Simulation summary

According to PBEsol, monoclinic Cu2ZrTeS2 (space group C2/m) has an energy of mixing from Cu2ZrTe3 and Cu2ZrS3 in the C2/m structure of 30.94 meV/atom. According to PBEsol, monoclinic Cu4Zr2Te5S (space group Cm) has an energy of mixing from Cu2ZrTe3 and Cu2ZrS3 in the C2/m structure of -2.872 meV/atom.